Computed values

With PET-OMAD-S (machine-learned potential), we obtain for Sr<sub>4</sub>GeSe<sub>5</sub> in I4 a heat of formation of -1.68 eV per atom.
Calculations on SrFe2S4 in I4/m (on the lattice of BaFe2S4) with HSE06 yield a calculated electronic band gap of 2.51 eV.